Simulation summary

Q: What does r²SCAN give for Ti3CN2 [Immm]?
A: The r2SCAN electron-phonon resistivity at 300 K in the lowest-resistivity direction, including any SOC correction is 13.58 μΩ cm.

Task: estimate the HSE06 result for ThTiO4 [I41/amd].
Answer: magnetization M 0.00 μB/atom

Task: estimate the HSE06 result for SrY2O4 [Pnma].
Answer: formation energy per atom -3.44 eV/atom

Q: What does r²SCAN+rVV10 give for Ca2 Cd1 N2 [I4/mmm, no. 139]?
A: The volume per atom is 16.9 A^3/atom.

Q: What does PBE0 give for B2 Ba1 Hf1 O6 [R3̄c, no. 167]?
A: The formation energy per atom is -3.10 eV/atom.

Q: What does HSE06 give for nickel germanate [Pnma, no. 62] (remark: without scattering by spins)?
A: The BTE-calculated a-axis lattice thermal conductivity κL at T = 300 K at the HSE06 level is 7.09 W m⁻¹ K⁻¹, the lattice thermal conductivity along the b axis at 300 K from the Boltzmann transport equation with HSE06 is 10.04 W m⁻¹ K⁻¹, the lattice thermal conductivity along the c axis at 300 K (BTE, HSE06) is 12.37 W m⁻¹ K⁻¹, the average isotopically pure lattice thermal conductivity at 300 K (BTE, HSE06) is 10.06 W m⁻¹ K⁻¹ and the maximum directional lattice thermal conductivity κ_lat at T = 300 K (BTE with HSE06 force constants) is 12.37 W m⁻¹ K⁻¹.

Task: estimate the r²SCAN result for the (112) surface plane of Al1 Bi1 Cl4 Te1 [I4̄, no. 82].
Answer: E_surf 0.12 J/m^2

Q: What does AMSET without the carriers' screening of phonons (r²SCAN's bands fitted to HSE06's, with spin-orbit coupling) give for Bi2 Sn1 Te4 [R3̄m, no. 166]?
A: The AMSET-predicted Seebeck coefficient α at 600 K for 10¹⁹ cm⁻³ electron doping is 28 uV/K, the 1/τ_POP (electrons, pure crystal, 600 K) is 76.1 per ps, the fraction of electron scattering due to polar phonons in the pure crystal at 600 K is 87 % and the n-type electrical conductivity from AMSET at a carrier density of 10¹⁹ cm⁻³ and T = 600 K is 396 S/cm.